Simulation summary

formula & space group & system & functional & remark & result \\
\hline
Lu$_{4}$P$_{2}$S$_{3}$ & P$\bar{6}$m2 & Ge at the P position (site 2 of 2), 1 in 6 & LDA & doubtful & net spin moment of the cell 0.406 μB; largest spin moment on one atom 0.074 μB \\
CoCu (11$\bar{2}$0) & P$\bar{6}$m2 & 9.9 Å film & PBEsol & - & mean distance to the nearest neighbour 2.376 Å; distance between the film's outermost nuclei 8.596 Å; shortest distance between two atoms 2.279 Å \\
CdZnS$_{2}$ (11$\bar{2}$0) & P3m1 & 7.9 Å film & PBE & - & electron affinity 3.92 eV \\
ilmenite-type ZnGeO3 & R-3 & neutral F interstitial, 40-atom cell & PBE & - & net spin moment of the cell 1 μB; largest spin moment on one atom 0.254 μB \\